First-principles data

* Si2 Ti1 Zr1 (space group Pmn2_1), vanadium substitutional on titanium, 1 of 8 replaced: PBE lattice parameter a 3.725 angstrom, unit-cell edge length b 6.741 angstrom, lattice constant c 5.174 angstrom, doped-site bond distance d_avg, averaged over the 7 nearest neighbours 2.618 angstrom, relative change in volume per atom -0.693 %
* Nb3 Se8 V1 (space group P3m1): PBE+D3(BJ) lattice parameter a 3.399 angstrom, lattice constant c 24.32 angstrom